Simulation summary

DFT (r2SCAN) gives D024 TiPt3 (space group P63/mmc) a ΔH_f of -0.9 eV atom⁻¹.
DFT (r2SCAN) predicts that zirconium chloronitride (ZrNCl) (space group P4/nmm, #129) has a ΔH_f of -1.9 eV atom⁻¹.
DFT (r2SCAN) gives Li2GeS3 (space group Cmc21) a ΔH_f of -1.0 eV atom⁻¹.
r2SCAN+rVV10 predicts that PbHSCl (space group C2/m, #12) has a ΔH_f of -0.8 eV atom⁻¹.
DFT-PBE predicts that Pd₂TlTe₂ (space group I4/mmm, #139) has a ΔH_f of -0.3 eV atom⁻¹.
r2SCAN+rVV10 predicts that CdCaCl₄ (space group R3̄m, #166) has a ΔH_f of -2.1 eV atom⁻¹.
hybrid DFT (HSE06) predicts that WTaKN₄ (space group I4̄, #82) has a ΔH_f of -0.7 eV atom⁻¹.
r2SCAN+rVV10 gives AlPtLaSi (space group Cmcm, #63) a ΔH_f of -1.1 eV atom⁻¹.
DFT (r2SCAN) predicts that GaZnNi₃Ge (space group P6̄m2, #187) has a ΔH_f of -0.3 eV atom⁻¹.
DFT (r2SCAN) predicts that Fe₆TiSi (space group P4/mmm, #123) has a ΔH_f of -0.2 eV atom⁻¹.
r2SCAN+rVV10 predicts that InBiSe₂S (space group R3m, #160) has a ΔH_f of -0.5 eV atom⁻¹.
HSE06+D3 predicts that CaKH₃ (space group Pm3̄m, #221) has a ΔH_f of -0.5 eV atom⁻¹.
r2SCAN+rVV10 gives BaCuSF (space group P4/nmm) a ΔH_f of -2.3 eV atom⁻¹.
DFT (r2SCAN) gives BaLaCuS3 (space group P21/m) a ΔH_f of -2.0 eV atom⁻¹.
DFT (r2SCAN) predicts that GaNiLi₂ (space group F4̄3m, #216) has a ΔH_f of -0.3 eV atom⁻¹.
DFT-PBEsol gives Li3ZrP2 (space group P-3m1) a ΔH_f of -0.9 eV atom⁻¹.